In experiments on unstrained SiC (cubic, F-43m), the smallest direct gap is 6.0 eV (300 K). According to GW (G0W0@PBE), 4H-silicon carbide (+2.4% equibiaxial strain in (0001)) has a computed minimum direct band gap of 4.172 eV.
At the PBE+D3(BJ) level, Ti5AlI2 in I4/mmm (remark: doubtful: the average over energy may be far from the value at the Fermi level itself, and can even change the other way) shows a near-Fermi-level density of states (DOS, window half-width ≈ 0.2 eV) of 1.014 states/eV per atom.